According to r2SCAN+rVV10, a single NH3 molecule on a pristine freestanding hexagonal SiO2 bilayer (at the penetration transition state) has a calculated Eg at Γ (84-atom periodic sheet) of 4.98 eV. At the r2SCAN-D4/SMD//B3LYP-D4 level, the wet-etch step in which aqueous HF2⁻ breaks the Si-Ge bond of the SiGe cluster model Si(GeH3)2F-GeH3 (3 added explicit waters, c(etchant) = 1 mol/L, along the associative path) (remark: this method missed its lab check) shows a Gibbs free energy of the reactant complex relative to the separated reactants at 25 °C of 22.7 kJ mol⁻¹, a Gibbs energy change from the separated reactants to the first intermediate (adduct) at 25 °C of 21.7 kJ mol⁻¹, a ΔG(IM2) relative to isolated reactants (bond cleaved, new group on central atom, T = 25 °C) of 55.5 kJ mol⁻¹ and a product-complex free energy at 25 °C, referenced to the free reactants of -73.1 kJ mol⁻¹. At the scalar-relativistic CCSD(T) level, an isolated pair of neutral Cu and Cs atoms (lowest electronic state found, classical scattering by the repulsive part of the potential, by centre-of-mass energy) (remark: not checked against measurements) shows a diffusion cross section at 100 eV of 4.42 Å². According to DFT (PBEsol), Ni lattice sites left vacant at random in Ni2Al3 [No. 164] (12.0 defects per 100 lattice sites, i.e. 30% of the Ni sublattice) has a smallest nearest-neighbour separation between nickel atoms of 2.57 Å, a minimum Ni–Al nearest-neighbor distance of 2.33 Å and a smallest nearest-neighbour separation between aluminum atoms of 2.60 Å. According to RPBE, titanium disilicide [No. 70] (C54-type structure, setting with b < a < c, sheared along [010] on the (001) plane, remaining stresses relaxed to zero) (remark: past the first instability in r2SCAN) has a Cauchy shear stress at 24.5% shear strain of 19.8 GPa and a Cauchy shear stress at 28% shear strain of 19.1 GPa. According to r2SCAN ΔSCF on r2SCAN+rVV10 geometries, a Ru atom (in O3Ru; bonded to 3 O, and to 2 Cu of the surface) of the adsorbed product of the step RuO4 → RuO3* + O* on bare Cu(111) slab (adsorbed at a surface density of 1.14 × 10¹⁴ per cm²) (remark: not checked against measurements; the product may have lower forms; less sure for a transition metal in a compound) has a shift in Ru 3d5/2 core ionisation energy (binding energy plus adsorbate-free surface work function) relative to ruthenium attached to 4 O in RuO4 gas of -9.55 eV, an initial-state contribution to ΔCEBE(Ru 3d5/2) w.r.t. Ru bonded to 4 O in an isolated RuO4 molecule, with the work function φ of the adsorbate-free slab added of -5.01 eV and a screening contribution to the Ru 3d5/2 binding energy shift with respect to Ru bound to 4 O in gaseous RuO4, with the work function of the adsorbate-free surface added of -4.54 eV. At the PBEsol ΔSCF on r2SCAN+rVV10 geometries level, a Cl atom (in Cl3Si; bonded to Si, and to Ir of the surface) of reacted SiCl4 (split into Cl3Si (on Ir) and Cl (on Ir)) on bare Ir(111) slab (adsorbed at a surface density of 0.98 × 10¹⁴ per cm²) (remark: not checked against measurements; other products may be lower) shows a Cl 2p3/2 core-electron binding energy shift (ΔCEBE) relative to Cl bound to Si in an isolated SiCl4 molecule once the adsorbate-free substrate's work function is added of -2.16 eV. According to harmonic transition-state theory on rev-vdW-DF2, Cl–H bond cleavage in adsorbed HCl, leaving Cl* and H*, on Al3Ta(110) with Al termination (remark: this method missed its lab check on barriers) has a base-10 logarithm of the forward reaction rate constant in s⁻¹ at 200 °C of 11.5, a base-10 logarithm of the forward reaction rate constant in s⁻¹ at 300 °C of 11.6, a base-10 logarithm of the forward reaction rate constant in s⁻¹ at 400 °C of 11.7 and a log10 of the reactive sticking coefficient at 300 °C of -0.3. At the rev-vdW-DF2 level, *WOF2 → *WF2 + *O on t-WSi2(112) (tetragonal phase, Si-terminated) (remark: this method puts whole depositions too far uphill; the surface itself rearranges) shows a ΔEr (each adsorbed species calculated separately) of -0.23 eV. According to optB88-vdW//PBE0-D3(BJ), the gas-phase reaction SiBr2I2 → SiBr2 + I2 (remark: not checked against measurements) has a reaction enthalpy ΔrH at T = 298 K of 241.9 kJ mol⁻¹. According to PBEsol on HSE06 geometries, Al on Si's site next to interstitial H in Si2N2O [Cmc21] (charge +1, spin 1/2, about C1 symmetry, nucleus: Si with 1 O at 1.60 Å and 3 N at 1.70 to 1.77 Å, 1.77 Å from the atom with the most spin) has a spin density integrated over the atom's Voronoi cell of -0.004 electrons. According to DD-r2SCAN, the vacancy–lithium complex (V_Si–Li_i) in silicon (total magnetization (μB): 2 for q = -1, 1 for q = -2) (remark: the spin is unsure; from an extrapolated curve; such barriers missed their lab check, and real ones can be far lower) has a classical hole trapping barrier from configuration-coordinate potential energy curves, defect charge -2 before capture of 1.63 eV. According to r2SCAN+rVV10, a single Ru adatom at an A step (with a square microfacet) of fcc Co(111) (remark: this method missed its lab check on metal adatoms) has a ΔE_ads at the bottom of the step, from the free atom (negative for exothermic adsorption) of -5.780 eV. At the rev-vdW-DF2 on r2SCAN+rVV10 geometries level, the reaction Si-Si + NH3 → Si-NH2 + H-Si of one molecule with one Si-Si bond in amorphous SiO_x network with stoichiometry x = 1.5 (represented by Si44O66) (at one 2.36 Å bond picked for a low product, with the attacked Si bonded to 2 O and 2 Si, and the leaving Si to 2 O and 2 Si at angles of 97°, 115° and 117° to the bond) (remark: the same calculation in r2SCAN+rVV10 missed its lab check on reaction energies; the glass is a bond-switching model) shows a ΔrE relative to the infinitely separated molecule and glass, negative if exoergic of -1.47 eV. At the a collision-limit estimate on CCSD(T)//PBE0-D3(BJ) level, the gas-phase reaction Zr(NH2)3(NMe2) → Zr(NH2)2(NMe2) + NH2 (remark: not checked against measurements) shows an upper limit of log10 k∞ (k∞ in s⁻¹) at 200 °C of -27.4, an upper limit of log10 k∞ (k∞ in s⁻¹) at 300 °C of -19.5 and an upper limit of log10 k∞ (k∞ in s⁻¹) at 400 °C of -14.0. At the RPBE ΔSCF on r2SCAN+rVV10 geometries level, an N atom (bonded to 2 H, and to 2 Ru of the surface) of intact adsorbed NH2 on bare Ru(0001) slab (adsorbed at a surface density of 0.99 × 10¹⁴ per cm²) (remark: not checked against measurements) shows a shift in N 1s core ionisation energy (binding energy plus adsorbate-free surface work function) relative to nitrogen attached to 3 H in NH3 gas of -2.60 eV. At the ωB97X-D3(BJ) level, the gas-phase reaction Ru(tmm)(CO)2 + C6H5OH → RuH(OC6H5)(tmm)(CO)2 (second reactant: a molecular model of a phenolic hydroxyl; surface modeled: an oxidised carbon mask, or a resist; tmm: trimethylenemethane) shows an activation entropy at 298 K and 1 bar relative to the separated reactants on the singlet surface of -175.2 J/(mol K) and a ZPE(TS) − ΣZPE(isolated reactants) for the singlet path of -10.4 kJ mol⁻¹. At the optB88-vdW//rev-vdW-DF2 level, the surface reaction BH3* + Cl* ⟶ BH2* + HCl* on the Ni(111) slab (remark: not checked against measurements) shows a ΔEr (each adsorbed species calculated separately) of 1.57 eV. At the transition-state theory on optB88-vdW//r2SCAN+rVV10 (no better than guessing on published processes) level, the initial uptake of tetrakis(dimethylamido)hafnium after the inhibitor acetic acid (100 Pa; a layer with a one-molecule gap in each cell wherever it stays) on adsorbate-free W(110) paired with AlN(0001) bearing one NH2 or NH3 on each surface Al atom in a 3:1 ratio (gas-phase precursor at a pressure of 10 Pa) (remark: r2SCAN+rVV10 missed its lab check on sticking probabilities; first steps on ideal surfaces, not a film's selectivity; this approach missed its lab check on selectivity; uptake on W(110) is rough) shows a base-10 logarithm of the uptake rate on W(110) relative to AlN at 150 °C of -21.0, a base-10 logarithm of the uptake rate on W(110) relative to AlN at 250 °C of -17.5 and a base-10 logarithm of the uptake rate on W(110) relative to AlN at 350 °C of -15.0. At the r2SCAN+rVV10 level, HfO2 + 6.25 at.% Gd + 6.25 at.% Nb (cation basis), orthorhombic Pbca, antipolar (no applied stress, one SQS realization with cell contents Hf28Gd2Nb2O64) (remark: not checked against measurements) shows a shortest cell edge in the pseudocubic setting of 5.010 Å, a pseudocubic lattice parameter bpc, with apc ≤ bpc ≤ cpc of 5.065 Å and a largest pseudocubic lattice parameter of 5.231 Å. At the LAK + Landauer transport level, phosphorus incorporated on the ruthenium sublattice at the Σ5 (310) symmetric tilt grain boundary about [001] in CsCl-type RuAl (3.55 solute atoms/nm²) (remark: the same calculation in r2SCAN missed its lab check on pure metals' clean boundaries; the solute changed the boundary's structure; may not be converged) shows a solute contribution to the specific grain boundary resistance of -0.15 fΩ m², a resistance–area product (RA) of 2.42 fΩ m², a mean electron reflection probability of 75.9 % and a G/A (Landauer) of 0.3134 ×10¹⁵ S/m². According to PBEsol on HSE06 geometries, the nitrogen–nitrogen complex (N_O–N_O) in beta-gallium oxide (charge +1, spin 1/2, on the O site with 3 Ga at a mean 1.87 Å and the O site with 3 Ga at a mean 1.87 Å, about C2h symmetry, nucleus: Ga with 5 O at 1.90 to 2.08 Å and 1 N at 2.30 Å, 2.3 Å from the atom with the most spin, mean of 2 alike) (remark: this charge is never the stable one) has an e²qQ/h for ⁶⁹Ga of 17.1 MHz and a spin density integrated over the atom's Voronoi cell of 0.030 electrons. According to DFT (r2SCAN), Te at the Σ9 (221)[1-10] symmetric tilt grain boundary in fcc Ag (substituting on the most open Ag site, one solute atom per 0.76 nm²) (remark: this method missed its lab check) has an E_seg vs. substitutional solute in bulk Ag (E_seg < 0: segregation favored) of -0.25 eV. According to ωB97X-D3(BJ), gaseous SiCl2(OiPr)⁻ (singlet, anion of: dichloro(isopropoxo)silicon) has a silicon–chlorine distance (centre to ligand) of 2.247 Å, a r(Si-O) of 1.685 Å, a θ(Cl–Si–Cl) of 95 degrees and a θ(Cl–Si–O) of 98 degrees. At the CCSD(T)//ωB97X-D3(BJ) level, ion-pair production in the gas phase (e + SnF3Br → SnF3⁺ + Br⁻ + e) (remark: not checked against measurements) shows a 0 K thermochemical limit for the reaction of 9.94 eV. At the BEEF-vdW on rescaled rev-vdW-DF2 geometries level, one silicon atom incorporated on the aluminum sublattice of RhAl at 4.3 Å below the Al/Rh-terminated (110) face (remark: the same calculation in rev-vdW-DF2 missed its lab check on pure metals) shows a substitution energy E_sub (Si on the Al site, elemental solid reference states) of 0.80 eV. At the r2SCAN on HSE06 geometries level, a chromium substitutional on gallium (Cr_Ga) in gallium nitride (charge +1, spin 1, about C3v symmetry, nucleus: Ga with 4 N at 1.93 to 1.99 Å, 3.2 Å from the atom with the most spin, mean of 6 alike) shows an e²qQ/h for ⁶⁹Ga of 14.5 MHz and a spin density integrated over the atom's Voronoi cell of 0.008 electrons. At the scalar-relativistic r2SCAN level, an isolated neutral Ne–Ga atom pair (lowest unrestricted SCF solution located) shows an excess of α over β electrons at an interatomic distance of 1.6 Å of 1, an excess of α over β electrons at an interatomic distance of 1.8 Å of 1, an excess of α over β electrons at an interatomic distance of 2 Å of 1, an excess of α over β electrons at an interatomic distance of 2.2 Å of 1, an excess of α over β electrons at an interatomic distance of 2.4 Å of 1 and an excess of α over β electrons at an interatomic distance of 2.6 Å of 1. According to DFT (r2SCAN), interstitial nitrogen at the coincidence boundary between RhAl(110) and the O-terminated (0001) surface of α-quartz SiO2 (interfacial solute density of one atom per 1.25 nm², 10:6 surface cells in coincidence at 0°, SiO2 side strained by 0.9% and -1.1%) (remark: not checked against measurements; an idealized interface, with no sites tried inside the SiO2; the partner has distorted) has a segregation energy at the most stable site, relative to an interstitial site in bulk RhAl (negative = favourable) of -3.23 eV. According to DFT-LDA, perovskite SrTiO3 with 1 Ga for Ti and 1 interstitial H in 4 formula units (lowest arrangement found, stress-free, space group Pm, pseudocubic axes a ≤ b ≤ c) (remark: not checked against measurements; the cell is polar, so this may be a frozen ferroelectric's response; omits the quantum motion that keeps real SrTiO3 non-polar; includes local shifts around the defects) has a P_ion (formal charges) of 11.0 μC/cm2. At the r2SCAN+rVV10 level, a substrate-free film of 2 cation layers cut parallel to (100) from crystalline TiO2 of the α-PbO2 structure type (Pbcn) (indices defined for lattice constants 4.5, 5.5, 4.9 Å, nothing adsorbed) (remark: not checked against measurements; the film left that phase as it relaxed, and what it became depends on the search) shows an excess stress per surface in the direction of the 4.88 Å cell edge (positive values tensile) of -5.59 N/m, a half the slab's total excess 2D stress perpendicular to the 4.88 Å lattice vector (tensile positive) of -1.81 N/m and an absolute excess shear stress per surface along the 4.88 Å lattice vector of 0.00 N/m. According to ωB97M-V/SMD//B3LYP-D4, the first transition state in the aqueous cleavage of the Si-N bond of Si(NH2)3-N(SiH3)2 (a cluster model of silicon nitride) by water (3 further explicit waters, in pure water, associative path; at this point: Si-O forms) has a Wiberg bond index of the Si–N bond to the leaving group of 0.72, an IAO charge on the central Si atom of 1.73 e, a charge of the departing N atom in the intrinsic atomic orbital basis of -1.32 e and a Wiberg bond index (WBI) for the incipient Si–O bond of 0.13.